Calculated properties

Task: estimate the r2SCAN on r2SCAN+rVV10 geometries result for a C atom (in C4H12N2Sb; bonded to 3 H and N; 1.2 Å above the adsorbate-free surface's top heavy atom) of the adsorbed product of the step O-H* + Sb(NMe2)3 → O-Sb(NMe2)2* + HNMe2 on hydroxylated monoclinic HfO2(-111), with 2.3 terminal OH and 2.3 bridging OH per nm² (coverage 0.76 per nm²) (remark: the product may have lower forms).
Answer: Bader charge of C (ground state) 0.25 e

Q: What does PBEsol ΔSCF on HSE06 geometries give for an O atom (bonded to 3 Al at 1.74 to 1.91 Å and 1 Zn at 2.05 Å; 2.4 Å from the defect's centre; 2.1 Å into the amorphous Al2O3 from the interface) at an O vacancy (charge 0; 0.1 Å into the amorphous Al2O3 from the interface) in a stack of amorphous Al2O3 on amorphous InGaZn4O7 (remark: atoms' shifts narrowly missed their lab check; one small model of the interface; includes a wider rearrangement of the stack)?
A: The core-level O 1s binding-energy shift (relative to the mean line inside the amorphous Al2O3 without the defect) is 0.02 eV, the initial-state part of the O 1s shift (relative to the mean line inside the amorphous Al2O3 without the defect) is 0.24 eV and the final-state (screening) part of the O 1s shift (relative to the mean line inside the amorphous Al2O3 without the defect) is -0.22 eV.

Q: What does harmonic transition-state theory on RPBE//rev-vdW-DF2 give for the reaction Rh(cyclo[CCHCHCHCH])* → Rh* + cyclo[CCHCHCHCH]* on Rh(100) (remark: the saddle has no imaginary mode on a rigid slab)?
A: The log10 of the backward rate constant in s⁻¹ (300 °C, per site at unit coverages) is 11.7.

Q: What does PBEsol ΔSCF on r2SCAN+rVV10 geometries give for a surface O atom (bonded to H and La, and to Al of the adsorbate; 0.2 Å above the adsorbate-free surface's top heavy atom) beside the adsorbed product of the step O-H* + O-AlMe2* → (O)2AlMe* + CH4 (earlier: AlMe3 monomer binds at O-H and loses Me as CH4) on hydroxyl-terminated hexagonal La₂O₃(0001) with a surface OH density of 10.0 nm⁻² (coverage 0.83 × 10¹⁴ cm⁻²) (remark: its lab check passed, but had no case like this; one of several forms of this termination; the surface is metastable, as it has a lower form; the substrate's O line converged slowly; the product may have lower forms; a little less sure, as it converged slowly)?
A: The core-level O 1s binding-energy shift (relative to the substrate's own line) is 3.01 eV.

Q: What does DFT (r2SCAN) give for an In atom (bonded to 6 O; 3.60 Å from the defect) at an O vacancy holding one H (charge -1; as H on metal; the missing O was bonded to 2 In and 2 Zn; nearest metals Zn at 1.5 Å, In at 1.7 Å, Zn at 2.1 Å, In at 2.5 Å and In at 3.5 Å) in amorphous phase of In-Ga-Zn-O with 2:1:3 cation stoichiometry (remark: such values missed their lab check, which had only other elements; a learned potential made the glass; it may ionize in a larger cell; metals trap two of the electrons, and in HSE06 such forms are almost never as stable as charge +1)?
A: The quadrupole coupling C_Q of ¹¹⁵In is 168 MHz and the field-gradient asymmetry η is 0.58.

Q: What does RPBE give for Al substituting for Co at the coincidence interface of B20 CoSi(001) with N-terminated TiN(111) (one solute atom per 1.15 nm², matched at 6:15 surface cells, rotated by 0°, TiN strained by 1.5% and -2.4%) (remark: not checked against measurements; an idealized interface, with no sites tried inside the TiN; the host has moments that may be an artifact; the interface was relaxed in a higher electronic state; the solute relaxes over 1 Å off that site)?
A: The segregation energy from a substitutional site in bulk CoSi (negative if bound) (most stable site) is -1.91 eV.

Task: estimate the r2SCAN on HSE06 geometries result for a zinc substitutional on aluminum in AlN (charge 0, spin 1/2, about C3v symmetry, nucleus: Al with 4 N at 1.89 to 1.90 Å, 2.89 Å from the atom with the most spin).
Answer: quadrupole coupling eQVzz/h of ²⁷Al 1.44 MHz and net spin on the atom (in its Voronoi cell) -0.003 electrons

Task: estimate the hybrid DFT (HSE06) result for interstitial Fe in rutile SnO2 [P42/mnm] (in the lowest form on its migration path) (remark: the supercell may bias an open shell's anisotropy; not checked against measurements).
Answer: lowest principal value of the elastic dipole (positive if it expands the crystal) (charge +3, Fermi level at the valence band top) 7.6 eV, middle principal value of the elastic dipole (positive if it expands the crystal) (charge +3, Fermi level at the valence band top) 11.2 eV and highest principal value of the elastic dipole (positive if it expands the crystal) (charge +3, Fermi level at the valence band top) 19.6 eV

Task: estimate the r2SCAN on HSE06 geometries result for Y on Hf's site next to Y on Hf's site in HfSiO4 [I41/amd] (charge 0, spin 1, about C2h symmetry, nucleus: O with 1 Si at 1.59 Å, 1 Hf at 2.10 Å and 1 Y at 2.36 Å, 2.49 Å from the atom with the most spin, mean of 2 alike).
Answer: quadrupole coupling eQVzz/h of ¹⁷O -2.83 MHz and net spin on the atom (in its Voronoi cell) 0.032 electrons

Task: estimate the DD-RSH-CAM result for a platinum substitutional on antimony in orthorhombic Sb₂S₃ (4c Wyckoff site, 5 S neighbors, mean distance 2.70 Å) (remark: this charge state isn't settled).
Answer: distance from the Pt atom to its nearest neighbour, S (charge +2) 2.34 Å, displacement of the Pt atom from the lattice site (charge +2) 0.42 Å, distance from the Pt atom to its nearest neighbour, S (charge +1) 2.32 Å, displacement of the Pt atom from the lattice site (charge +1) 0.40 Å, distance from the Pt atom to its nearest neighbour, S (charge 0) 2.37 Å and displacement of the Pt atom from the lattice site (charge 0) 0.36 Å

Q: What does r2SCAN with HSE06 band edges give for a tantalum substitutional on silicon in zircon (ZrSiO₄) (remark: such peaks were too low in GaN; this method missed its lab check on levels)?
A: The emission peak if radiative (hole capture at charge 0) is 3.95 eV.

Q: What does DFT (r2SCAN) give for an O atom (bonded to 2 Ga; to 3 Ga without the defect; 1.53 Å from the defect) at interstitial H (charge +1; as a hydroxyl; nearest metals Ga at 2.3 Å, Ga at 2.5 Å, Ga at 2.5 Å, Ga at 2.9 Å and Zn at 3.0 Å) in amorphous phase of In-Ga-Zn-O with 2:3:1 cation stoichiometry (remark: such values missed their lab check; a learned potential made the glass; includes a lasting rearrangement of the glass)?
A: The quadrupole coupling C_Q of ¹⁷O is -4.46 MHz and the field-gradient asymmetry η is 0.86.

Q: What does r2SCAN on r2SCAN+rVV10 geometries give for an As atom (bonded to 3 H, and to Si of the surface) of intact adsorbed AsH3 on bare (0001)-oriented β-Si₃N₄ surface (coverage 0.67 × 10¹⁴ cm⁻²) (remark: the surface is metastable, as it has a lower form; at best metastable, as a reacted form is lower)?
A: The Bader charge of As (ground state) is 0.63 e, the Bader charge of As (with the core hole, counting its charge) is 0.39 e and the adsorbate's gain of Bader electrons with the core hole (which overstates the charge transfer) is 0.34.

Task: estimate the HSE06 on r2SCAN geometries result for Be on Si's site at the Si core of the basal 90° Shockley partial in SiC [P63mc] (4H polytype, Burgers vector 1/3⟨1-100⟩, line along ⟨11-20⟩, glide plane (0001), core structure: glide set, with the double-period reconstruction, one defect per 12.3 Å of line) (remark: the same calculation in r2SCAN missed its lab check in Si).
Answer: binding energy to the dislocation (positive if they attract, Fermi level 0.6 eV above the valence band) 4.05 eV and binding energy to the dislocation (positive if they attract, Fermi level 2.91 eV above the valence band) 0.31 eV

Task: estimate the hybrid DFT (HSE06) result for the carbon–nitrogen complex (C_Ge–N_Ge) in Ge (at the measured lattice, charge -2, spin 1/2, about C1 symmetry, nucleus: Ge with 4 Ge at 2.45 to 2.54 Å, 5.61 Å from the atom with the most spin) (remark: probably depends on the cell's size; rough, as it's sensitive to the k-mesh; the isotropic part lacks core polarization).
Answer: isotropic ⁷³Ge hyperfine coupling a -26.2 MHz and axial ⁷³Ge hyperfine coupling b (A∥ = a + 2b) -3.55 MHz

Task: estimate the harmonic transition-state theory on r2SCAN+rVV10//rev-vdW-DF2 result for CH₂CC* dissociation to CHCC* + H* on the (110) face of Al-terminated D0₂₃ (ZrAl3-type) ZrAl₃ (remark: the same calculation in rev-vdW-DF2 missed its lab check on barriers; a lower minimum than the products' lies just after the saddle).
Answer: log10 of the backward rate constant in s⁻¹ (300 °C, per site at unit coverages) 2.3

Task: estimate the DFT (r2SCAN) result for an Hf atom occupying an Ta site in amorphous Cu₅₀Ta₅₀ (average over sites) (remark: not checked against measurements; a learned potential made the glass; only 1 site gave a value; sites were chosen for an easy hop of the host's atom).
Answer: binding energy to a neighbouring Ta vacancy (positive if they attract) 0.74 eV and barrier to hop into a neighbouring Ta vacancy 0.15 eV

Q: What does PBEsol ΔSCF on r2SCAN geometries give for the aluminum–boron complex (Al_Mg–B_Mg) in MgO (charge +2, atom: O with 1 B at 1.41 Å and 4 Mg at 2.17 to 2.25 Å, 1.4 Å from the defect) (remark: such values missed their lab check)?
A: The core-level O 1s binding-energy shift (relative to the perfect crystal) is 2.52 eV.

Task: estimate the rev-vdW-DF2 result for the band of the antisymmetric N-C stretch of CH3 bonded to N (mixed with the rock of CH3 bonded to N; the higher in wavenumber of 2 such; one mode per cell) at the reacting site after the step O-SiMe3* + ZrCp(NMe2)3 → O-Zr(C5H5)(NMe2)2* + SiMe3(NMe2) (earlier: SiMe3(NMe2) binds at O-H and loses NMe2 as HNMe2) on α-cristobalite SiO₂(101) surface with 4.9 single silanol groups per nm² (computational cell 1.6 nm² in area) (remark: the product may have lower forms).
Answer: mean length of the stretching bonds 1.453 Å

Q: What does r2SCAN on HSE06 geometries give for a cobalt substitutional on silicon in sinoite (Si₂N₂O) (charge +1, spin 3, about C1 symmetry, nucleus: N with 2 Si at 1.75 to 1.76 Å and 1 Co at 1.91 Å, 1.91 Å from the atom with the most spin)?
A: The quadrupole coupling eQVzz/h of ¹⁴N is 1.90 MHz and the net spin on the atom (in its Voronoi cell) is 0.691 electrons.

Q: What does LC-ωPBE-D3(BJ)/SMD//B3LYP-D4 give for the aqueous cleavage of the Ge-O bond of Ge(GeH3)(OH)2-OGeH3 (a cluster model of germanium's native oxide) by HF2⁻ (3 further explicit waters, etchant at 1 mol/L, associative path) (remark: this method missed its lab check; the change with temperature is unreliable)?
A: The log10 of the Eyring rate per bond in s⁻¹ (80 °C, 1 mol/L of etchant) is 3.8.

Task: estimate the PBEsol on r2SCAN geometries result for dissolved La in Nb2N [P-31m] (rich limits set by the pure elements or spontaneous vacancies, ignoring other compounds) (remark: the same calculation in r2SCAN missed its lab check).
Answer: equilibrium activation energy of diffusion by Nb vacancies, from its most stable site (Nb-rich) 6.01 eV and equilibrium activation energy of diffusion by Nb vacancies, from its most stable site (N-rich) 4.40 eV

Task: estimate the ωB97X-D3(BJ) result for the gas-phase protolysis Cu(acac)2 + (CH3)2NNH2 → Cu(CH3N(CH3)NH)(acac) + Hacac (Hacac: acetylacetone (enol), acac: acetylacetonate).
Answer: activation entropy at 298 K and 1 bar (from separated reactants, doublet path) -174.3 J/(mol K) and zero-point contribution to the activation enthalpy (from separated reactants, doublet path) -9.2 kJ/mol

Q: What does PBEsol on HSE06 geometries give for Pt on Si's site next to Se on Si's site in diamond cubic Si [Fd-3m] (charge +1, spin 1/2, about C1 symmetry, nucleus: Se with 3 Si at 2.43 Å and 1 Pt at 2.52 Å, part of the defect, 2.52 Å from the atom with the most spin) (remark: sensitive to the k-mesh)?
A: The net spin on the atom (in its Voronoi cell) is 0.024 electrons.

Task: estimate the LAK on r2SCAN geometries result for an O atom (bonded to 1 In, 1 Ga and 2 Zn; 3.95 Å from the defect) at an O vacancy (charge +2; the missing O was bonded to 1 In, 1 Ga and 2 Zn; nearest metals Zn at 2.1 Å, Zn at 2.3 Å, Ga at 2.3 Å, In at 2.6 Å and Ga at 2.9 Å) in amorphous phase of In-Ga-Zn-O with 1:1:4 cation stoichiometry (remark: such values missed their lab check; a learned potential made the glass).
Answer: quadrupole coupling C_Q of ¹⁷O -2.39 MHz

Task: estimate the PBE0-D3(BJ)//ωB97X-D3(BJ) result for the gas-phase dissociation LaEt2(NH2) → LaEt2 + NH2 (remark: not checked against measurements).
Answer: bond dissociation energy at 0 K 3.94 eV

Task: estimate the r2SCAN+rVV10 result for one Ta atom on free-standing single-layer trigonal-prismatic (1H) MoS₂ with one top-face S vacancy, at 2% biaxial tensile strain (saddle-point geometry for through-sheet diffusion).
Answer: deformation energy of the sheet 6.14 eV

Q: What does harmonic transition-state theory on optB88-vdW//rev-vdW-DF2 give for the step SiH₃Cl* → SiH₂Cl* + H* on Si-precovered CsCl-type RuSi(110) (Ru/Si termination, 14.4 Si nm⁻²) (slab area 0.97 × 10⁻¹⁴ cm² per cell) (remark: the same calculation in rev-vdW-DF2 missed its lab check on clean surfaces' barriers)?
A: The log10 of the forward rate constant in s⁻¹ (200 °C) is 3.5, the log10 of the forward rate constant in s⁻¹ (300 °C) is 4.9, the log10 of the forward rate constant in s⁻¹ (400 °C) is 5.9 and the log10 of the reaction probability per collision from the gas (300 °C) is -7.0.

Q: What does DFT-PBEsol give for the solute element Pb at the (111)-oriented free surface of Cu [No. 225] (unreconstructed vicinal (332) surface, close-packed B-type steps (triangular microfacet), terrace width 11.7 Å, one Pb atom per 7.6 Å of step length) (remark: the same calculation in r2SCAN+rVV10 missed its lab check; sensitive to the k-mesh)?
A: The binding energy to the step (from its best terrace site to its best step site, positive if it gathers at steps) is 0.37 eV, the change in the step energy per length (on moving the Pb from the terrace to the step) is -49 meV/Å, the log10 of the ratio of its best step site's occupancy to its best terrace site's (dilute Boltzmann estimate at 25 °C) is 6.3, the log10 of the ratio of its best step site's occupancy to its best terrace site's (dilute Boltzmann estimate at 200 °C) is 4.0 and the log10 of the ratio of its best step site's occupancy to its best terrace site's (dilute Boltzmann estimate at 400 °C) is 2.8.

Task: estimate the r2SCAN+rVV10 result for a free-standing GeO₂(110) thin film (rutile, P42/mnm, 4 cation layers) (2×1 supercell, 2 HCl adsorbed on each surface per 36 Å² cell) (remark: not checked against measurements).
Answer: effective coordination number in cation layer 1 (counted from the surface, mean of both faces) 6.0 and effective coordination number in cation layer 2 (counted from the surface, mean of both faces) 6.0

Q: What does hybrid DFT (HSE06) give for a niobium substitutional on antimony in tellurantimony (Sb₂Te₃) (remark: this method missed its lab check)?
A: The lowest stable charge is 0.00 e.

Q: What does LAK on r2SCAN geometries give for F-43m ZnTe containing 2.8×10²⁰ cm⁻³ of I_Te defects (1.56% of Te sites) (periodic impurity array (q = 0), undoped r2SCAN+rVV10 latt. params., w/o SOC) (remark: not checked against measurements)?
A: The band velocity relative to the undoped band's (corrected for the array's band folding, at the Fermi surface) is 0.98, the spectral weight kept by the unfolded band (at the Fermi surface) is 97 %, the share of the band on I (at the Fermi surface) is 1.3 % and the share of the band on the replaced atom before doping (at the Fermi surface) is 0.7 %.